First-principles data

Task: estimate the DFT (PBEsol) result for the (010) facet of NbW2Mo2 in Fmmm (film thickness 9.0 Å).
Answer: DOS near E_F (about ±0.2 eV) 0.779 states/eV per atom

Q: What does PW91 give for TiNbSi2 in Immm?
A: The DOS near E_F (about ±0.2 eV) is 0.482 states/eV per atom and the mean Fermi speed is 5.294 10⁵ m/s.